Simulation summary

SrSnZr2O6 (strontium tin zirconium oxide) (R3), under 16 GPa; DFT-r2SCAN; mean electron effective mass 0.72 m_e
C6H12 (P21/c); vdW-DF-cx; mean electron effective mass 2.57 m_e
C6H2F4O2 (P21/c), (010) plane strained biaxially by +3%; HSE06+D3(BJ); mean electron effective mass 0.62 m_e
C32H34N2O2S2 (P-1); r2SCAN+rVV10 (remark: doubtful); mean electron effective mass 2.66 m_e
C38H40Cl6N6O2S2 (P-1); r2SCAN+D3(BJ) (remark: doubtful: the cell isn't fully relaxed); mean electron effective mass 1.04 m_e
Lu3Cu3SeS5 (P31m), +1.5% shear strain between [1-100] and [11-20]; r2SCAN+D4 (remark: doubtful); mean electron effective mass 0.70 m_e
ZrMo2O8 (zirconium molybdenum oxide) (C2/m), +1.6% uniaxial deformation along [001], cell otherwise fixed; DFT-r2SCAN; mean electron effective mass 1.01 m_e
HP1-SiS2 (P21/c), -3.6% uniaxial strain along [001]; rev-vdW-DF2; mean electron effective mass 0.60 m_e
In6S2OSe6 (Imm2); DFT-PBEsol; mean electron effective mass 0.13 m_e
SOBr2 (P21/m); r2SCAN+D3(BJ); mean electron effective mass 2.06 m_e
Cd4HgSTe4 (Cm); DFT-PBEsol (remark: doubtful: the gap is so narrow that the bands may be inverted); mean electron effective mass 0.03 m_e
Sc3GaAl2N6 (Cm); SCAN; mean electron effective mass 0.79 m_e